Simulation summary

When the neutral V_C defect in Ge₂CO₂ (I4̄m2) (25-atom simulation cell) is calculated with PBE+D3(BJ), the mean outward NN displacement Δr around the defect is -0.088 Å and the largest displacement magnitude among host-lattice atoms is 0.274 Å. We ran PBEsol on the neutral V_Si defect (site 2 of 2) in ordered W₀.₅Mo₀.₅SiC₂ (P3m1) (32-atom simulation cell) and found that its mean outward NN displacement Δr around the defect is 0.230 Å and its largest displacement magnitude among host-lattice atoms is 0.265 Å. We ran PBE on the neutral V_Ca defect in Hg-1223 (HgBa₂Ca₂Cu₃O₈) (32-atom simulation cell) and found that its mean outward NN displacement Δr around the defect is 0.122 Å and its largest displacement magnitude among host-lattice atoms is 0.232 Å. We ran PBEsol on a neutral Cl vacancy in H12CrN4Cl2I (C2/m) (40-atom cell) and found that its mean outward NN displacement Δr around the defect is 0.032 Å and its largest displacement magnitude among host-lattice atoms is 0.385 Å. We ran PBEsol on the neutral Nb_Si defect (site 1 of 2) in ScSi₂NbO₈ (I4̄m2) (36-atom simulation cell) and found that its mean outward NN displacement Δr around the defect is 0.164 Å and its largest displacement magnitude among host-lattice atoms is 0.183 Å. We ran PBEsol on the neutral Ga_Al defect (site 2 of 2) in In₃GaAl₂N₆ (P3m1) (36-atom simulation cell) and found that its mean outward NN displacement Δr around the defect is 0.051 Å and its largest displacement magnitude among host-lattice atoms is 0.053 Å. When the neutral In_Li defect in LiIn (Pm3̄m) (32-atom simulation cell) is calculated with r2SCAN, the mean outward NN displacement Δr around the defect is 0.141 Å and the largest displacement magnitude among host-lattice atoms is 0.141 Å. We ran r2SCAN on the neutral V_I defect (site 2 of 2) in TlPbI₃ (Cmcm) (30-atom simulation cell) and found that its mean outward NN displacement Δr around the defect is -0.112 Å and its largest displacement magnitude among host-lattice atoms is 0.364 Å. When a neutral Hf vacancy (site 2 of 2) in Hf6C5 (C2/m) (33-atom cell) is calculated with r2SCAN, the mean outward NN displacement Δr around the defect is 0.123 Å and the largest displacement magnitude among host-lattice atoms is 0.142 Å. We ran PBEsol on the neutral V_O defect (next to 2 Al and 2 Co) in Co₃Al₂GeO₈ (Imm2) (28-atom simulation cell) and found that its mean outward NN displacement Δr around the defect is -0.080 Å and its largest displacement magnitude among host-lattice atoms is 0.281 Å. We ran PBEsol on the neutral V_P defect in NbSiP (P4/nmm) (24-atom simulation cell) and found that its mean outward NN displacement Δr around the defect is 0.006 Å and its largest displacement magnitude among host-lattice atoms is 0.097 Å. We ran PBEsol on the neutral V_O defect in alpha-LiAlO₂ (R3̄m) (biaxially strained by -0.75% in the (0001) plane ({111} in cubic notation), cell of 28 atoms) and found that its mean outward NN displacement Δr around the defect is 0.007 Å and its largest displacement magnitude among host-lattice atoms is 0.052 Å. When the neutral V_O defect (4-fold site) in ordered Na₀.₅Li₀.₅NbO₃ (R3) (40-atom simulation cell) is calculated with PBEsol, the mean outward NN displacement Δr around the defect is 0.033 Å and the largest displacement magnitude among host-lattice atoms is 0.150 Å. We ran PBE on a neutral P-on-Ag antisite in Sr2AgAuP2 (P-6m2) (24-atom cell) and found that its mean outward NN displacement Δr around the defect is 0.056 Å and its largest displacement magnitude among host-lattice atoms is 0.084 Å. When a neutral Zn vacancy in MgZnO2 (P3m1) (36-atom cell) is calculated with PBEsol, the mean outward NN displacement Δr around the defect is 0.285 Å and the largest displacement magnitude among host-lattice atoms is 0.623 Å. When the neutral Ge_C defect (site 2 of 3) in SnSi₄C₃Ge₂ (P3m1) (30-atom simulation cell) is calculated with PBEsol, the mean outward NN displacement Δr around the defect is 0.332 Å and the largest displacement magnitude among host-lattice atoms is 0.524 Å. We ran PBEsol on a neutral Sb vacancy in SbFeO3 (R3m) (30-atom cell) and found that its mean outward NN displacement Δr around the defect is 0.138 Å and its largest displacement magnitude among host-lattice atoms is 0.254 Å. When a neutral Ti-on-Hf antisite in HfTiN (Cmmm) (24-atom cell) is calculated with r2SCAN, the mean outward NN displacement Δr around the defect is -0.047 Å and the largest displacement magnitude among host-lattice atoms is 0.062 Å. We ran PBE on the neutral V_Ga defect (site 3 of 3) in Y₂CoGa₈ (P4/mmm) (33-atom simulation cell) and found that its mean outward NN displacement Δr around the defect is -0.032 Å and its largest displacement magnitude among host-lattice atoms is 0.076 Å. We ran r2SCAN on a neutral O vacancy (5-fold site) in Ba2CoO4 (Pnma) (28-atom cell) (remark: not the ground state) and found that its mean outward NN displacement Δr around the defect is 0.223 Å and its largest displacement magnitude among host-lattice atoms is 0.513 Å. We ran r2SCAN on the neutral v_Ru defect in V₂MoRu (Fm3̄m) (32-atom simulation cell) and found that its mean outward NN displacement Δr around the defect is -0.040 Å and its largest displacement magnitude among host-lattice atoms is 0.040 Å. We ran PBE on the neutral V_Ga defect in CsGaS₂-mC16 (C2/c) (32-atom simulation cell) and found that its mean outward NN displacement Δr around the defect is -0.121 Å and its largest displacement magnitude among host-lattice atoms is 0.889 Å. We ran LDA on a neutral Co vacancy in Co2AlPb2 (P-3m1) (30-atom cell) and found that its mean outward NN displacement Δr around the defect is 0.013 Å and its largest displacement magnitude among host-lattice atoms is 0.141 Å. We ran r2SCAN on a neutral Ti-on-Si antisite in FeB-type TiSi (Pnma) (32-atom cell) and found that its mean outward NN displacement Δr around the defect is 0.053 Å and its largest displacement magnitude among host-lattice atoms is 0.207 Å. We ran PBEsol on the neutral V_Mo defect in NbMo (Cmmm) (biaxially strained by -1.5% in the (100) plane, cell of 32 atoms) and found that its mean outward NN displacement Δr around the defect is -0.031 Å and its largest displacement magnitude among host-lattice atoms is 0.070 Å. We ran r2SCAN on the neutral V_Pt defect in PtZn₂ (Fm3̄m) (24-atom simulation cell) and found that its mean outward NN displacement Δr around the defect is -0.024 Å and its largest displacement magnitude among host-lattice atoms is 0.024 Å. We ran PBE+D3(BJ) on the neutral S_Te defect (site 3 of 4) in BiSb₃S₂Te₄ (Cm) (30-atom simulation cell) and found that its mean outward NN displacement Δr around the defect is -0.103 Å and its largest displacement magnitude among host-lattice atoms is 0.188 Å. When the neutral V_Mn defect in CaMnSi (P4/nmm) (24-atom simulation cell) is calculated with PBEsol, the mean outward NN displacement Δr around the defect is -0.387 Å and the largest displacement magnitude among host-lattice atoms is 0.520 Å. We ran PBE on a neutral S vacancy (next to 1 Cd and 3 Zn) in CdZnS2 (P3m1) (36-atom cell) and found that its mean outward NN displacement Δr around the defect is -0.025 Å and its largest displacement magnitude among host-lattice atoms is 0.924 Å. We ran PBE on a neutral P vacancy (site 8 of 10) in Al2In2GaP5 (Pm) (40-atom cell) and found that its mean outward NN displacement Δr around the defect is -0.174 Å and its largest displacement magnitude among host-lattice atoms is 0.538 Å. When the neutral Al_Ge defect in LaAlGe (I4₁md) (30-atom simulation cell) is calculated with PBE, the mean outward NN displacement Δr around the defect is 0.007 Å and the largest displacement magnitude among host-lattice atoms is 0.027 Å. When the neutral V_Se defect (site 3 of 4) in Sn₃PtSe₈ (P3̄m1) (36-atom simulation cell) is calculated with r2SCAN+rVV10, the mean outward NN displacement Δr around the defect is 0.007 Å and the largest displacement magnitude among host-lattice atoms is 0.116 Å.